## diamond cubic silicon, interstitial Cr, charge +1, spin 5/2, about Td symmetry, nucleus: Si with 4 Si at 2.35 to 2.36 Å, 5.95 Å from the atom with the most spin, mean of 12 alike
HSE06 hybrid DFT results
remark: the isotropic part lacks core polarization
principal ²⁹Si hyperfine value (smallest in size): -0.96 MHz
principal ²⁹Si hyperfine value (middle in size): -1.00 MHz
principal ²⁹Si hyperfine value (largest in size): -1.40 MHz